Simulation summary

diamond cubic Si (Fd-3m), N on Si's site next to Pt on Si's site, charge 0, spin 1/2, about C1 symmetry, nucleus: Si with 4 Si at 2.35 to 2.36 Å, 5.98 Å from the atom with the most spin
functional: HSE06 hybrid DFT
remark: this charge is never the stable one
Voronoi spin population of the atom: 0.031 electrons
Ns↑ − Ns↓ in the atom's PAW sphere: 0.003 electrons
site-projected net spin of p character (PAW sphere): 0.012 electrons
atomic d spin population ρd (PAW sphere): 0.001 electrons